CdCl2 (R-3m), +1% biaxial strain in the (0001) plane
functional: r2SCAN+D3(BJ)-ATM
energy relative to the unstrained cell: 1.074 meV/atom
mean in-plane stress, positive in tension: 0.682 GPa

HgZnS2 (P3m1), +0.8% biaxial strain in the (0001) plane
functional: PET-OMAD-S+D3(BJ) (machine-learned potential)
energy relative to the unstrained cell: 0.886 meV/atom
mean in-plane stress, positive in tension: 0.826 GPa

LaYAl2O6 (P4/mmm), +1.6% strain applied along the [001] axis
functional: SevenNet-l3i5 (machine-learned potential)
energy relative to the unstrained cell: 1.982 meV/atom
uniaxial stress, positive in tension: 3.715 GPa

SnSiO4 (C2), +1.5% strain along [010], no Poisson relaxation
functional: MACE-MPA-0 (machine-learned potential)
energy relative to the unstrained cell: 0.630 meV/atom
uniaxial stress, positive in tension: 0.719 GPa

K2SnCl6 (Fm-3m), +2.4% strain along [110], no Poisson relaxation
functional: LDA
energy relative to the unstrained cell: 0.851 meV/atom
uniaxial stress, positive in tension: 0.829 GPa

Li2TaNbO6 (C2), +1% (100) biaxial strain, out-of-plane dimension fixed
functional: SevenNet-l3i5 (machine-learned potential)
energy relative to the unstrained cell: 1.187 meV/atom
mean in-plane stress, positive in tension: 1.470 GPa

MoSSe (Cm), ε_biax = +0.5% in the (100) plane
functional: SevenNet-l3i5+D3(BJ) (machine-learned potential)
energy relative to the unstrained cell: 0.650 meV/atom
mean in-plane stress, positive in tension: 1.096 GPa

BaAu2PbO4 (C2/m), ε_biax = -0.75% in the (001) plane
functional: MACE-MPA-0 (machine-learned potential)
energy relative to the unstrained cell: 0.425 meV/atom
mean in-plane stress, positive in tension: -0.458 GPa

CoNi4Si10 (R-3m), -1% strain applied along the [0001] axis
functional: GFN1-xTB (tight binding)
energy relative to the unstrained cell: 0.304 meV/atom
uniaxial stress, positive in tension: -0.857 GPa

AlB3N2P2 (P3m1), ε_biax = -2.4% in the (0001) plane
functional: r2SCAN+D3(BJ)
remark: doubtful
energy relative to the unstrained cell: 25.78 meV/atom

MgTiGeO5 (Amm2), ε_biax = +4.5% in the (100) plane
functional: GGA-PBEsol
energy relative to the unstrained cell: 44.30 meV/atom
mean in-plane stress, positive in tension: 13.16 GPa

BiIn2SbTe6, ultrathin sheet, uniaxial strain ε_xx = +1%, x ∥ shortest lattice vector
functional: MACE-MPA-0 (machine-learned potential)
energy relative to the unstrained cell: 0.458 meV/atom
uniaxial stress, positive in tension: 0.446 N/m

Ti5Ge3 (P63/mcm), -2% strain applied along the [1-100] axis
functional: PET-OMAD-S (machine-learned potential)
energy relative to the unstrained cell: 3.632 meV/atom
uniaxial stress, positive in tension: -3.724 GPa

Li16Nb2N8O (R-3), ε_biax = -1.5% in the (11-20) plane
functional: PET-OMat-S (machine-learned potential)
energy relative to the unstrained cell: 2.385 meV/atom
mean in-plane stress, positive in tension: -2.701 GPa

Ba2FeTaO6 (P4/mmm), ε_biax = +1.5% in the (001) plane
functional: PET-OMat-S (machine-learned potential)
remark: not the ground state
energy relative to the unstrained cell: 5.632 meV/atom
mean in-plane stress, positive in tension: 4.227 GPa

NiCu2Al (R-3m), +1.5% strain applied along the [0001] axis
functional: MACE-MPA-0 (machine-learned potential)
energy relative to the unstrained cell: 1.673 meV/atom
uniaxial stress, positive in tension: 2.844 GPa

epsilon-TaN (P-62m), +1.6% strain applied along the [0001] axis
functional: MACE-MPA-0 (machine-learned potential)
energy relative to the unstrained cell: 3.149 meV/atom
uniaxial stress, positive in tension: 5.604 GPa

2H-PbI2 (P-3m1), -3.6% (0001) biaxial strain, out-of-plane dimension fixed
functional: SevenNet-l3i5+D3(BJ) (machine-learned potential)
energy relative to the unstrained cell: 11.74 meV/atom
mean in-plane stress, positive in tension: -1.374 GPa

KNaGeAs2 (Ima2), ε_biax = -1.5% in the (001) plane
functional: WC
energy relative to the unstrained cell: 1.940 meV/atom
mean in-plane stress, positive in tension: -0.797 GPa

GeSi3 (P-6m2), +1.5% biaxial strain in the (11-20) plane, other dimensions held
functional: GFN1-xTB (tight binding)
energy relative to the unstrained cell: 5.777 meV/atom
mean in-plane stress, positive in tension: 2.612 GPa

GaAl3N4 (P3m1), +1.6% strain along [0001], no Poisson relaxation
functional: PET-OMAD-S+D3(BJ) (machine-learned potential)
energy relative to the unstrained cell: 3.052 meV/atom
uniaxial stress, positive in tension: 5.822 GPa

4H-Ge, ε_biax = +1.5% in the (0001) plane
functional: Tersoff (force field)
energy relative to the unstrained cell: 5.673 meV/atom
mean in-plane stress, positive in tension: 2.606 GPa

TiTaVSi6 (P2), +2% biaxial strain in the (100) plane
functional: r²SCAN
remark: doubtful
energy relative to the unstrained cell: 15.06 meV/atom

HfNi2Si2 (I4/mmm), ε_biax = -0.8% in the (001) plane
functional: PET-OMat-S (machine-learned potential)
energy relative to the unstrained cell: 0.933 meV/atom
mean in-plane stress, positive in tension: -1.419 GPa

InAlAsBi (Pmm2), ε_biax = -1% in the (100) plane
functional: PBEsol+D3
energy relative to the unstrained cell: 1.836 meV/atom
mean in-plane stress, positive in tension: -1.004 GPa

Cd4Zn4STe7 (Cm), -1% biaxial strain in the (100) plane
functional: GGA-PBE
energy relative to the unstrained cell: 1.171 meV/atom
mean in-plane stress, positive in tension: -0.604 GPa

normal spinel MgAl2O4, ε_biax = -1% in the (001) plane
functional: PBEsol+D3
energy relative to the unstrained cell: 1.308 meV/atom
mean in-plane stress, positive in tension: -2.295 GPa

PtNi5 (P2/m), +2.25% strain applied along the [010] axis
functional: MACE-MPA-0 (machine-learned potential)
energy relative to the unstrained cell: 4.217 meV/atom
uniaxial stress, positive in tension: 4.804 GPa

Fe2Co3Pt3 (P-4m2), [001], [100] shear strain component = +1.5%
functional: EAM (force field)
energy relative to the unstrained cell: 0.769 meV/atom
shear stress: 1.330 GPa

GaVC2 (P3m1), ε_biax = +1% in the (0001) plane
functional: PET-OMAD-S (machine-learned potential)
energy relative to the unstrained cell: 2.197 meV/atom
mean in-plane stress, positive in tension: 2.926 GPa

B1 LaAs, +1.5% strain along [110], no Poisson relaxation
functional: optB88-vdW
energy relative to the unstrained cell: 2.496 meV/atom
uniaxial stress, positive in tension: 1.764 GPa

Ni3In2 (R-3m), [11-20], [1-100] shear strain component = +1.2%
functional: PET-OMAD-S (machine-learned potential)
energy relative to the unstrained cell: 0.361 meV/atom
shear stress: 0.657 GPa